Computed values

- Ni8AgAu3 in P-6m2: LAK density of states N(E) averaged over approximately EF ± 0.4 eV 0.962 states/eV per atom, spin polarization near the Fermi level -70.41 %, largest local spin magnetic moment μ_spin 1.004 μ_B